First-principles data

Within r2SCAN+rVV10, Y6Bi5Sb (space group C2/m) is found to have a mean Bader basin volume (Y) of 17.3 Å³, a mean Bader basin volume (Bi) of 44.6 Å³ and a mean Bader basin volume (Sb) of 43.5 Å³. SbPS4 (space group P21/m) was studied in r2SCAN+rVV10, where its mean Bader basin volume (Sb) equals 23.2 Å³, its mean Bader basin volume (P) equals 10.1 Å³ and its mean Bader basin volume (S) equals 29.1 Å³.